DFT results

1. amorphous HfO₂ surface bearing 6.7 OH groups per nm², reaction Hf(NEtMe)4 → HfC12H32N4(H)* (in which the surface's O-H bond parts, with what it took from the surface in brackets; Hf(NEtMe)4 = tetrakis(ethylmethylamido)hafnium) at a full inhibitor layer of aniline (bound by aniline + OH* → C6H6N* + H2O; 4.2 per nm²), less one molecule per cell,, 1.19 nm² cell, gas at 10 Pa: transition-state theory on HSE06-D3(BJ)//r2SCAN+rVV10 (remark: not checked against measurements; crowded by its periodic images; one patch of a glass that a learned potential made; the product can fall back, so it assumes a further step that takes 1 s; with estimated vibrations) log10(net TOF / s⁻¹) at 150 °C, without competing reactions -6.0, log10(net TOF / s⁻¹) at 250 °C, without competing reactions -8.4, log10(net TOF / s⁻¹) at 350 °C, without competing reactions -10.0
2. bare TiN(100), reaction Hf(MeCp)2Me2 → C14H19Hf* + H* (by C-H scission, on the surface's metal atoms; Hf(MeCp)2Me2 = dimethylbis(methylcyclopentadienyl)hafnium), 1.78 nm² cell: RPBE//r2SCAN+rVV10 (remark: r2SCAN+rVV10 missed its lab check on barriers) barrier height measured from the adsorbed state 1.89 eV, TS energy relative to separated reactants 2.47 eV
3. amorphous SiO₂ surface bearing 4.1 OH groups per nm², reaction [C4H9O3P]H* + Ru(EtCp)(dmpd) → [C4H9O3P]Ru(EtCp)* + Hdmpd (Ru(EtCp)(dmpd) = (2,4-dimethylpentadienyl)(ethylcyclopentadienyl)ruthenium) at a full inhibitor layer of butylphosphonic acid (bound by BuPO3H2 + OH* → PC4H10O3* + H2O; 3.4 per nm²), 1.45 nm² cell, gas at 10 Pa: transition-state theory on rev-vdW-DF2//r2SCAN+rVV10 (remark: not checked against measurements; one patch of a glass that a learned potential made; the separated products may be too high; the slab has a lower form; with estimated vibrations) log10[k_des(product) (s⁻¹)] at 250 °C 5.1
4. bare W(110), reaction Ta(NtBu)(NMe2)3 → C10H26N4Ta* + H* (by C-H scission; Ta(NtBu)(NMe2)3 = (tert-butylimido)tris(dimethylamido)tantalum) at a full inhibitor layer of aniline (bound by aniline → C6H6N* + ½ H2; 2.7 per nm²), less one molecule per cell,, 1.48 nm² cell, gas at 10 Pa: transition-state theory on rev-vdW-DF2//r2SCAN+rVV10 (remark: not checked against measurements; with estimated vibrations) log10 of the reverse rate constant in s⁻¹ at 250 °C 5.0, log10 of the reaction probability per impingement at T = 250 °C -6.4